r2SCAN+rVV10 predicts that Ag<sub>13</sub>Te (space group P-1, triclinic) has a bulk modulus of 87 GPa. r2SCAN predicts that ordered YGa<sub>0.5</sub>Al<sub>0.5</sub>O<sub>3</sub> (space group P2<sub>1</sub>/c, monoclinic) has a bulk modulus of 206 GPa. r2SCAN predicts that Zr<sub>4</sub>Mn<sub>3</sub>Fe<sub>3</sub>Ni<sub>2</sub> (space group Amm2, orthorhombic) has a bulk modulus of 126 GPa. r2SCAN+rVV10 predicts that Na<sub>2</sub>MgCl<sub>4</sub> (space group Fd-3m, cubic) has a bulk modulus of 30 GPa.